Simulation summary

B_Si at the Σ5 (210)[001] STGB in diamond-cubic Si, in charge state 0, with 0.99 nm² of boundary area per solute atom by r2SCAN (remark: not checked against measurements; a carrier is delocalized, so it depends on the cell's size) → ΔE_seg for the most stable segregation site, bulk Si substitutional reference (negative = attractive) -0.15 eV